Computed values

| compound | space group | theory | remark | formation energy per atom [eV per atom] |
|---|---|---|---|---|
| BaBiCa2P | P4mm, No. 99 | HSE06 | - | -1.11 |
| MoNiRu | P-6m2, No. 187 | LDA | - | 0.15 |
| Ag4Au4SSe3 | Cm, No. 8 | optB86b-vdW | doubtful: it includes the strain energy of another functional's geometry | 0.03 |
| AsBa2Cl2SbSr2 | P2/m, No. 10 | PBEsol | - | -1.64 |
| YScNb2Ge2 | P4mm | PET-MAD-S 1.6 (machine-learned potential) | - | -0.73 |
| Br2HfI4Li2 | C2/m, No. 12 | PBEsol | - | -1.32 |
| BaSr2Mg6N6 | P-31m | rVV10 | doubtful: it includes the strain energy of another functional's geometry | -0.79 |
| MoSi8W3 | P4/mmm, No. 123 | r2SCAN | - | -0.35 |
| Ac4N2O2BrCl | C222 | SevenNet-0 (machine-learned potential) | - | -2.35 |
| CdMg2Te6Zn3 | P3m1, No. 156 | HSE06 | doubtful: it includes the strain energy of another functional's geometry | -0.74 |
| S5Ta2 | C2/c, No. 15 | PET-OMat-S (machine-learned potential) | - | -0.76 |
| LaTiO | P4/nmm | HSE06 | - | -1.87 |
| Mg2S5SeZn4 | Pmm2, No. 25 | BEEF-vdW | - | -0.82 |
| CuMg2Sc2 | I4/mmm, No. 139 | PBEsol | - | -0.13 |
| FRb3Se | Pm-3m, No. 221 | LDA | - | -1.80 |
| Br2Cl3IRb2S | Fmm2, No. 42 | LDA | - | -1.22 |
| NaAuF2 | P21/m | HSE06 | doubtful: it includes the strain energy of another functional's geometry | -1.59 |
| BCo3Ti | Pm-3m, No. 221 | MACE-MPA-0 (machine-learned potential) | - | -0.31 |
| BaPtTe | I41md, No. 109 | r2SCAN | - | -1.28 |
| C3NbTa4Ti | P3m1, No. 156 | HSE06 | - | -0.76 |
| Au3B2Ba | P6/mmm, No. 191 | TM | doubtful: it includes the strain energy of another functional's geometry | 0.20 |
| GeIn4Sb2Se | I-42m, No. 121 | PBEsol+D3(BJ) | - | -0.07 |
| Pd3Pt | Cmmm, No. 65 | SCAN | - | -0.03 |
| Ag9Li | P4/mmm, No. 123 | r2SCAN | - | -0.03 |